First-principles data

## Y$_{3}$Co$_{8}$Ga intermetallic (No. 160)
DFT-r2SCAN results
magnetisation: 0.71 T
spin polarisation at Fermi level: -43 %